Simulation summary

orthorhombic intermetallic WCoPt (Imm2), under uniaxial strain of -2% in the [010] direction | PET-OMat-S (machine-learned potential) | energy relative to the unstrained cell: 2.463 meV/atom | uniaxial stress, positive in tension: -2.773 GPa
Fr2MnI6 (Fm-3m) | r2SCAN | density: 5.317 g/cm³ | mean distance to the nearest neighbour: 3.042 Å | lattice constant a: 11.64 Å | mean distance from I to its nearest neighbour: 2.734 Å